Simulation summary

GaEu [C2/m] | PBEsol | total magnetic moment per atom: 3.47 μB per atom